Calculated properties

At the HSE level, Si on Hf's site next to Sr on Hf's site in HfZrO4 in Pc (polar orthorhombic phase, Hf and Zr in alternate (001) planes, charge -1, spin 1/2, about C1 symmetry, nucleus: Sr with 8 O at 2.35 to 2.93 Å, part of the defect, 4.54 Å from the atom with the most spin) (remark: this charge is never the stable one; the sign means little, as η is near 1) shows a nuclear quadrupole coupling constant of ⁸⁷Sr of -67.2 MHz and an EFG asymmetry (Vxx − Vyy)/Vzz of 0.94.